DFT results

1. BaCu2O2 (I41/amd), +3% biaxial strain in the (110) plane, other dimensions held: DFT (r2SCAN) (remark: doubtful: two programs disagree under PBEsol) strain energy 14.91 meV atom⁻¹
2. tetragonal ditantalum boride (I4/mcm): DFT (r2SCAN) unit-cell edge length a 5.790 Å, c-axis lattice parameter 4.873 Å, mass per unit volume 15.15 g/cm^3, average nearest-neighbor distance ⟨dNN⟩ 2.464 Å, shortest B nearest-neighbour distance 2.436 Å, longest B bond length in the first coordination shell 2.477 Å [experiment: a = 5.78, c = 4.86 Å (CuAl2 type (C16)), density = 15.18 g/cm³ (C16, X-ray density)]
3. Co5Pd2 (C2/m): DFT (r2SCAN) total magnetic moment per atom 1.4 μB per atom
4. tetragonal CsSn4Bi3 (P4/mmm): DFT (PBEsol) (remark: doubtful) mean density of states in a window of roughly ±0.2 eV centred on EF 0.447 states/eV per atom
5. cubic potassium antimony hexafluoride (Fm-3m), [001] axis strained uniaxially by +0.5%: DFT (PBEsol) calculated energy band gap 5.4 eV
6. cubic ordered PbTe0.75Se0.25 (Pm-3m), with the lattice vectors of Sn4Te3Se: DFT (PBEsol) average nearest-neighbor distance ⟨dNN⟩ 3.094 Å, ⟨d⟩ from the Pb site to its 6 NNs 3.094 Å
7. triclinic Pt3Ni2 (P-1), nonmagnetic calculation: DFT-LDA (remark: doubtful: it includes the strain energy of another functional's geometry) ΔE relative to the ferromagnetic (FM) start -16.40 meV per Ni atom
8. trigonal Pd2AsTe3 (P-3m1): DFT (r2SCAN) mean density of states in a window of roughly ±0.4 eV centred on EF 0.410 states/eV per atom
9. monoclinic C18H19Br2FeN6O3S2 (Cc): optPBE-vdW maximum atom-resolved spin moment 0.854 μB
10. orthorhombic Cs3NbO4 (Imm2), +0.75% (001) biaxial strain: DFT (r2SCAN) strain energy 0.251 meV atom⁻¹, average in-plane stress (tensile positive) 0.325 GPa
11. hexagonal UPtSn (P-62m): optB86b-vdW mean density of states in a window of roughly ±0.2 eV centred on EF 2.201 states/eV per atom, spin polarisation in the vicinity of the Fermi level 69.02 %, maximum atom-resolved spin moment 2.326 μB
12. monoclinic SbTeSe4 (C2/c), +1.5% (001) biaxial strain: HSE06+D3(BJ) mean density of states in a window of roughly ±0.4 eV centred on EF 0.327 states/eV per atom